Q: What does r2SCAN meta-GGA give for C at a vacancy of Au near Au on Al's site in AlAu [P2_1/m] (replacing one 2e Al atom whose nearest neighbor is Au at 2.61 Å, cell with β = 92°) (remark: not checked against measurements; a lower pair with a displaced host atom isn't counted; may depend on the cell's size)?
A: The formation energy relative to the most stable C site in the extreme Au-rich limit, where a native defect has zero formation energy is 0.10 eV, the formation energy relative to the most stable C site in the extreme Al-rich limit, where a native defect has zero formation energy is 2.03 eV and the defect formation energy relative to the lowest-energy C site, with chemical potentials halfway between their extremes is 1.07 eV.

Task: estimate the r2SCAN meta-GGA result for an O atom (bonded to 2 In and 1 Zn; to 2 In and 2 Zn without the defect; 3.93 Å from the defect) at interstitial H (charge -1; as a hydroxyl; nearest metals Zn at 2.4 Å, Zn at 2.4 Å, Zn at 2.5 Å, Zn at 2.8 Å and In at 2.9 Å) in amorphous In-Ga-Zn oxide (In:Ga:Zn = 1:1:2) (remark: such values missed their lab check; a learned potential made the glass; it may ionize in a larger cell; metals trap two of the electrons, and in HSE06 such forms are almost never as stable as charge +1; includes a lasting rearrangement of the glass).
Answer: ¹⁷O NMR quadrupolar coupling parameter C_Q 3.29 MHz and electric field gradient asymmetry parameter 0.78

Q: What does HSE06 hybrid DFT give for vanadium substituting for Hf in hafnon (HfO4Si) (charge -1, spin 1, about Cs symmetry, nucleus: V with 7 O at 2.01 to 2.28 Å, part of the defect and with the most spin)?
A: The atomic spin population (Voronoi partitioning) is 1.898 electrons, the net s-electron spin within the atom's projector augmented-wave sphere is 0.010 electrons, the PAW-sphere p spin population of the atom is 0.012 electrons and the atomic d spin population ρd (PAW sphere) is 1.853 electrons.

Q: What does binary-encounter-Bethe (BEB) theory on Hartree-Fock orbitals with an ωB97M-V threshold give for gaseous Mn(OH)(Me-amd) (name: (N,N'-dimethylacetamidinato)(hydroxo)manganese) (remark: not checked against measurements; its ionization threshold is unsure)?
A: The Maxwellian electron-impact ionization rate coefficient at Te = 2 eV is 6.3e-16 m³/s, the Maxwellian electron-impact ionization rate coefficient at Te = 3 eV is 4e-15 m³/s, the Maxwellian electron-impact ionization rate coefficient at Te = 5 eV is 2.3e-14 m³/s and the Maxwellian electron-impact ionization rate coefficient at Te = 10 eV is 1.2e-13 m³/s.

Q: What does optB88-vdW//rev-vdW-DF2 give for the reaction Si2H6* → SiH3SiH2* + H* on Ni-terminated δ-Ni2Si(100) (axes b < a < c) precovered with 5.7 CO per nm² (periodic surface cell of 1.05 square nanometres) (remark: the same calculation in rev-vdW-DF2 missed its lab check on clean surfaces' barriers; the layer rearranges into a higher form than its reference, and a lower one may exist)?
A: The reverse barrier height, Eb,rev, from products at infinite separation on the surface is 0.41 eV.

Task: estimate the HSE06-D3(BJ)//r2SCAN+rVV10 result for the ligand transfer F* + TiCl4 → Cl* + TiFCl3, which hands Cl to a top Mg atom (originally bonded to 5 F) on MgF2(110) surface (in-plane supercell area: 1.58 nm2) (remark: r2SCAN+rVV10 missed its lab check on barriers; a higher saddle may lie on the way; no saddle was found; the ligand ends on another atom).
Answer: overall activation energy with desorption included, taken as the largest climb from any state to a later one 1.57 eV

Q: What does r2SCAN + transition-state theory with a kT/h prefactor give for an O vacancy near the interface of SiO2 on Si(001) (model 3) (5.7 Å into the amorphous SiO2 from interface 1, total charge 0, reaction: Si-Si + a free H atom → Si• + H-Si, or a bridge of H) (remark: one path at one site in one model; not checked against measurements)?
A: The log10(k_rev/s⁻¹) with zero-point energy correction at 125 °C is -6.8 and the log10(k_rev/s⁻¹) with zero-point energy correction at 400 °C is 1.5.

Q: What does rev-vdW-DF2 give for the band of the bend of OH bonded to Si (mixed with the motion of the slab's own bonds; Si-O stretch of OH bonded to Si; the 2nd highest in wavenumber of 3 such; one mode per cell) at the reacting site before the step O-H* + Si(nPr)(OMe)3 → O-Si(OMe)3* + C3H8 on a-SiO2 (4.1 OH/nm²) (slab model with a cell area of 1.5 nm²) (remark: such values missed their lab check in r2SCAN+rVV10; one small patch, and a learned potential made the glass; less sure, as it couples to atoms that were held)?
A: The ν̃_harm is 851 cm-1.

Task: estimate the r2SCAN ΔSCF on r2SCAN+rVV10 geometries result for a C atom (bonded to H and 2 C; one of 5 alike) of intact adsorbed aniline on OH-terminated amorphous Ta2O5 (4.7 OH nm⁻²) (surface concentration Γ = 0.79 nm⁻²) (remark: its lab check passed, but had no case like this; one small patch, and a learned potential made the glass; the surface is metastable, as it has a lower form).
Answer: binding energy Eb of the carbon 1s level with respect to the vacuum level of the surface without adsorbates (calibrated to one measured line) 289.48 eV

Q: What does harmonic transition-state theory on rev-vdW-DF2 give for SiHCl3(ads) → SiHCl2(ads) + Cl(ads) on Si-terminated NiSi2(111), PF3-precovered at 1.7 nm⁻² (periodic surface cell of 1.15 square nanometres) (remark: this method missed its lab check on clean surfaces' barriers; DFT didn't follow the whole path)?
A: The log10 kf(200 °C) in s⁻¹ is 7.5, the log10 kf(300 °C) in s⁻¹ is 8.4, the log10 kf(400 °C) in s⁻¹ is 9.0 and the log10 of the reactive sticking probability at 300 °C, assuming no blocking by the layer is -4.1.

Q: What does r2SCAN with HSE06 band edges + a hydrogenic model with r2SCAN's band mass give for Sn on Al's site in GaAl3P4 [P-43m] (an ordered alloy) (remark: this method missed its lab check)?
A: The trap level Et − Ev (+/0) is 2.16 eV and the trap depth Ec − Et (+/0) is 0.15 eV.

Task: estimate the r2SCAN meta-GGA result for an O atom (bonded to 3 Ga; 3.14 Å from the defect) at an O vacancy holding two H (charge 0; as two H on metals; the missing O was bonded to 2 In and 2 Ga; nearest metals Ga at 2.2 Å, Ga at 2.2 Å, In at 2.3 Å, In at 2.8 Å and In at 3.4 Å) in amorphous indium-gallium oxide (1:1 In:Ga) (remark: such values missed their lab check; a learned potential made the glass).
Answer: ¹⁷O NMR quadrupolar coupling parameter C_Q 3.88 MHz and electric field gradient asymmetry parameter 0.66